Pt<sub>7</sub>Au in Fm-3m was studied in EAM (force field), where its shear modulus (Hill average) equals 52.43 GPa, its Young's modulus (Hill average) equals 147.6 GPa, its elastic constant C11 equals 316.9 GPa, its elastic constant C12 equals 242.1 GPa, its elastic constant C44 equals 65.70 GPa and its Poisson's ratio (Hill average) equals 0.408.
Within HSE, Pd<sub>5</sub>Hg in Cmmm is found to have a density of states within about 0.2 eV of the Fermi level of 0.660 states/eV per atom.
Within GGA-PBEsol, Mg<sub>2</sub>ScPd<sub>2</sub> in C2/m is found to have a phonon-limited resistivity at 300 K of 17 μΩ cm.
Within PET-OMat-S (machine-learned potential), VTi2SiC4 in P3m1 is found to have an energy of formation of -0.1 eV/atom.
SrLi<sub>2</sub>SiTe<sub>4</sub> in I-42m was studied in MACE-MPA-0 (machine-learned potential), where its lowest optical phonon at the zone centre (negative if imaginary) equals 38.98 cm⁻¹.
Within HSE, FeGa<sub>2</sub>Si in P6<sub>3</sub>/mmc (-2.4% biaxial strain in the (0001) plane) is found to have a lowest optical phonon at the zone centre (negative if imaginary) of 111.3 cm⁻¹.
Within r²SCAN+rVV10, ZrWSe2Te2 in P2/m is found to have a mean distance from the W site to its 6 nearest neighbours of 2.705 Å.
Ba<sub>2</sub>ZnIn in P4/mmm was studied in vdW-DF2, where its resistivity times mean free path, ρλ (in the basal plane) equals 44.89 10⁻¹⁶ Ω m² and its resistivity times mean free path, ρλ (along c) equals 15.58 10⁻¹⁶ Ω m².